DFT results

monoclinic HfO2 (P21/c), S on O's site next to interstitial Cu by HSE06 (remark: S_O–Cu_i(+6) may not be converged; a level of S_O–Cu_i may be missing) -> metastable charge-state transition level (6+/5+) referenced to the VBM 1.20 eV, metastable charge-state transition level (6+/5+) under the CBM 4.49 eV